DFT results

As measured, unstrained MgTe (wurtzite, P63mc) has a = 4.54, c = 7.39 Å (298 K) and a density of 3.85 g/cm³. According to PBE, wurtzite MgTe in P63mc (+0.8% biaxial strain in the (11-20) plane) has a lattice parameter along the a axis of 4.626 Å, a c lattice constant of 7.559 Å, a mass per unit volume of 3.630 g/cm3, a mean nearest-neighbour (NN) spacing of 2.821 Å, a min. Te–1NN distance of 2.821 Å and a largest Te–ligand distance in the first coordination shell of 2.834 Å.
At the PBE+D3(BJ) level, TaWS4 in P-6m2 (-0.5% biaxial strain in the (0001) plane) shows a lattice parameter along the a axis of 3.212 Å, a c lattice constant of 12.05 Å, a mass per unit volume of 7.604 g/cm3, a mean nearest-neighbour (NN) spacing of 2.433 Å, a min. Ta–1NN distance of 2.447 Å and a largest Ta–ligand distance in the first coordination shell of 2.447 Å.
According to PBEsol, Au2CuSn in P-6m2, No. 187 has a lattice parameter along the a axis of 3.791 Å, a c lattice constant of 6.243 Å, a mass per unit volume of 12.31 g/cm3 and a mean nearest-neighbour (NN) spacing of 2.647 Å.
According to PBE, Pt2Au2CdGe in P-6m2, No. 187 (at a pressure of 4.5 GPa) has a lattice parameter along the a axis of 4.581 Å, a c lattice constant of 5.571 Å, a mass per unit volume of 15.90 g/cm3, a mean nearest-neighbour (NN) spacing of 2.691 Å, a min. Cd–1NN distance of 2.645 Å and a largest Cd–ligand distance in the first coordination shell of 2.989 Å.